DFT results

At the r²SCAN+rVV10 level, Sr3O2Cl2 (R-3m) shows a computed least direct gap of 4.38 eV.
According to r²SCANh, MgKP (P4/nmm, #129) has a computed least direct gap of 2.80 eV, a density of 2.10 g/cm³ and an energy above competing phases of -170 meV/atom.
At the r²SCAN+rVV10 level, ReRuCl7 (C2, #5) shows a computed band gap of 0.68 eV.
According to HSE, HfK4Se4 (P-43m, #215) has a formation energy of -1.19 eV per atom.
According to r²SCAN+rVV10, HgCuBa2O4 (P4/mmm, #123) has a computed band gap of 0.37 eV.
According to r²SCAN+U, TiRbF4 (Cmcm, #63) has a volume of 17.0 Å³ per atom.
At the r²SCAN+U level, Mg2(BO3)F (Pna21) shows a computed least direct gap of 6.56 eV.
At the G₀W₀@r²SCAN level, MoMgLaKO6 (P2_1/m, #11) shows a computed excess of the least direct gap over the band gap by G0W0, before the exciton of 0.08 eV.
According to r²SCAN+rVV10, ZnMnP (P4/nmm, #129) has a magnetic moment of 0.00 μB per atom.
At the r²SCAN+U+rVV10 level, SrFeScO4 (C2/m) shows a largest atomic moment of 3.87 μB, a magnetisation of 0.00 T and a lead of parallel spins over the best other order of -63.9 meV per magnetic atom.
According to r²SCAN, AuKRb2O2 (Pnnm, #58) has a formation energy of -1.10 eV per atom.
According to DD-r²SCANH with spin-orbit coupling, ilmenite-type ZnSiO3 (R-3, #148) has a computed band gap of 7.52 eV.
At the r²SCAN level, Pa2RaO6 (P4/mmm, #123) shows a volume of 18.5 Å³ per atom.
According to PBEsol+DMFT on the frontier bands at 600 K, paramagnetic, MnSrSi2O6 (C2/c, #15) (kelvin: 600) has a paramagnet's gap by DMFT on the frontier bands of 6.1 eV, a paramagnet's lasting local moment along one axis by DMFT on the frontier bands of 5 μB and an instantaneous local moment along one axis by DMFT on the frontier bands of 5 μB.
According to r²SCAN with independent particles and HSE06's gap, at 589 nm, KRbO (P4/nmm, #129) (gap: HSE06, wavelength: 589, thickness: 500) has a refractive index at 589 nm, if that lies below the direct gap of 1.80 and a birefringence at 589 nm, if that lies below the direct gap of 0.040.
At the r²SCAN level, GaGeTe (R-3m, #166) shows a formation energy of -0.30 eV per atom.
According to r²SCAN, Mn2Fe2SiP (P21/m) has a density of 6.50 g/cm³, an energy above competing phases of 64 meV/atom, a cohesive energy of 4.37 eV/atom and a states at Fermi level of 0.39 per eV per atom.
At the HSE level, BiBaSe2F (P4/nmm, #129) shows a computed band gap of 1.05 eV.
According to GGA-PBE, AlAsO3 (R-3) has a formation energy of -2.09 eV per atom.
According to GGA-PBE, Ir3ScB2 (P6/mmm, #191) has a bulk modulus of 255 GPa.
According to r²SCAN, BaCaLaRuO6 (P21) has a formation energy of -2.60 eV per atom.
According to r²SCAN, Zr2Hf (P-62m, #189) has a magnetic moment of 0.00 μB per atom.
At the r²SCAN level, CsCl-type TlCa shows a shear modulus of 20 GPa and a Young's modulus of 51 GPa.
According to r²SCAN, GaCa2Li (Fm-3m, #225) has a density of 2.50 g/cm³, an energy above competing phases of -4 meV/atom, a cohesive energy of 2.46 eV/atom and a states at Fermi level of 0.54 per eV per atom.